Simulation summary

Crystal & Space group & Functional & Remark & Result \\
\hline
Cs$_7$KTl$_4$Mn$_4$Br$_{12}$Cl$_{12}$ & #5 & r2SCAN+rVV10 & - & largest atomic moment 4.26 μB; magnetisation 0.00 T; lead of parallel spins over the best other order -37 meV per magnetic atom \\
NiInGe & Cmce & r²SCAN & - & formation energy -0.12 eV per atom \\
TaRh3Ge3 & Ia-3d & r²SCAN & - & magnetic moment 0.00 μB per atom \\
In$_2$N & #164 & r²SCAN & - & volume 19.3 Å³ per atom \\
La$_2$AlO$_4$ & #139 & r²SCAN & - & volume 12.8 Å³ per atom \\
Zr$_{18}$Nb$_5$Mo$_3$Co$_2$ & #187 & r²SCAN & - & magnetic moment 0.00 μB per atom \\
Zr$_4$Mn$_7$Be & #164 & r²SCAN & the magnetic order is undecided & magnetic moment 0.20 μB per atom \\
Li4O(O2) & C2/m & r²SCAN & - & volume 8.5 Å³ per atom \\
Bi2ZnFeTe5 & Pm & r2SCAN+rVV10 & - & volume 31.6 Å³ per atom \\
W2O5I2 & C2/c & G0W0 with the Wannier-Mott model (from r2SCAN) & estimated for the indirect exciton, with the direct one at 1.01 eV, and with the binding by the Wannier-Mott model & calculated optical gap by G0W0 and the Bethe-Salpeter equation 0.91 eV \\
CdGaBiSe & #186 & r2SCAN+rVV10 & - & shear modulus 20 GPa; Young's modulus 53 GPa \\
VZnC & #129 & r²SCAN & - & volume 10.9 Å³ per atom \\